{"compound": "TiSi2", "space_group": "Fddd", "system": "Sn on Ti's site, with a the shortest axis and c the longest", "method": "RPBE", "remark": "not checked against measurements", "formation energy relative to that of Sn's most stable site (extreme Ti-rich limit, where a native defect costs no energy) [eV]": 3.93, "formation energy relative to that of Sn's most stable site (extreme Si-rich limit, where a native defect costs no energy) [eV]": 0.00, "formation energy relative to that of Sn's most stable site (chemical potentials midway between their two extremes) [eV]": 1.41}